Simulation summary

| formula | space group | method | remark | ΔH_mix relative to VP (P63/mmc) and VAs (P63/mmc) [meV atom⁻¹] |
|---|---|---|---|---|
| AsP2V3 | Cmcm | LAK | doubtful: it includes the strain energy of another functional's geometry | 7.771 |